Task: estimate the DFT-HSE06 result for Cd3PCl3 (space group P-3m1).
Answer: calculated E_g^dir 3.07 eV and calculated energy gap including spin-orbit interaction 2.92 eV
In experiments on Cd3PCl3 (phase not stated), the optical gap is 2.7 eV (UV-visible absorption).

Task: estimate the DFT-r2SCAN result for Y8P3NS3 (space group R-3m).
Answer: ⟨V_Bader⟩(Y) 17.6 Å^3, ⟨V_Bader⟩(P) 30.7 Å^3, ⟨V_Bader⟩(N) 18.9 Å^3 and ⟨V_Bader⟩(S) 28.2 Å^3

Task: estimate the r²SCAN+rVV10 result for Rb3AgMg2Cl8 (space group P-3m1).
Answer: formation energy per atom -2.00 eV per atom

Task: estimate the r²SCAN+U+rVV10 shifted to the HSE06 gap result for Mn2PdO6 (space group C2/m).
Answer: optical absorption edge at 1 μm⁻¹ (direct transitions only) 3.45 eV, calculated absorption threshold measured from the band-gap energy 0.34 eV, optical absorption edge at 10 μm⁻¹ (direct transitions only) 3.64 eV, linear absorption coefficient (direct transitions, 589 nm) 0.00 per μm and maximum theoretical PV efficiency for a 0.5-micrometer-thick absorber (direct absorption only) 2.0 %

Q: What does DFT-r2SCAN give for La2Ni4GaGe3 (space group P-4m2)?
A: The germanium 4p density of states at the Fermi energy per eV per germanium atom is 0.48.

Task: estimate the r²SCAN+U+rVV10 result for C2H8N2O7V2Zn2 (space group P21).
Answer: energy separation ΔE to the next valence band 0.00 eV

Task: estimate the r²SCAN+rVV10 result for BaMgCdCl6 (space group P-31c).
Answer: formation energy per atom -2.19 eV per atom

Q: What does DFT-r2SCAN give for Sb-121 Moessbauer spectrometry of Pd12Ga3Sb (space group P4/mmm)?
A: The chemical isomer shift of antimony with respect to InSb is 0.29 mm/s, the antimony nuclear quadrupole coupling e²Qq is -1.16 mm/s, the antimony electric field gradient (V_zz) is 2.65 ×10²¹ V/m² and the Sb-site field-gradient asymmetry parameter is 0.00.

Q: What does DFT-HSE06 give for C2H10Br2N4OS2 (space group P2/c)?
A: The calculated band gap is 4.46 eV.

Q: What does DFT-r2SCAN give for Y6AuZn5 (space group Cmmm)?
A: The compression modulus is 70 GPa.

Q: What does r²SCAN+U+rVV10 give for Ag2PbMnBr8 (space group P2/m)?
A: The Mn–Br nearest-neighbor distance is 2.64 angstrom, the Ag–Br nearest-neighbor distance is 2.68 angstrom and the Pb–Br nearest-neighbor distance is 2.91 angstrom.

Task: estimate the r²SCAN+U result for TlNiCo3O8 (space group C2/m).
Answer: thallium electric field gradient (V_zz) -44.9 ×10²¹ V/m², Tl-site field-gradient asymmetry parameter 0.39, nickel electric field gradient (V_zz) 1.27 ×10²¹ V/m², Ni-site field-gradient asymmetry parameter 0.55, absolute value of the nuclear quadrupole coupling constant of nickel 4.96 MHz and maximum nickel nuclear quadrupole resonance (NQR) frequency 2.60 MHz

Q: What does DFT-r2SCAN give for FeCo6Ge3 (space group P21/m)?
A: The iron 3d density of states at the Fermi energy per eV per iron atom is 0.22, the cobalt 3d density of states at the Fermi energy per eV per cobalt atom is 0.43, the germanium 4s density of states at the Fermi energy per eV per germanium atom is 0.067 and the germanium 4p density of states at the Fermi energy per eV per germanium atom is 0.16.

Q: What does DFT-r2SCAN give for NaGe (space group P21/c)?
A: The electron density-of-states effective mass is 0.32 m_0, the 300 K effective density of conduction-band states N_C is 4.5e+18 per cm³, the ΔE to next CB is 0.07 eV, the effective mass of a hole (m*_h) is 0.96 m_0, the DOS effective mass m*_DOS (holes) is 1.6 m_0 and the effective density of states at the valence band edge at 300 K is 5.1e+19 per cm³.

Q: What does DFT-r2SCAN give for Ho2Fe2Si2C (space group C2/m)?
A: The maximum sphere-projected spin moment m_s without 4f moments is 1.40 μB.

Q: What does r²SCAN+rVV10 give for anti-Ruddlesden-Popper Ca4Sb2O (space group I4/mmm)?
A: The compression modulus is 55 GPa.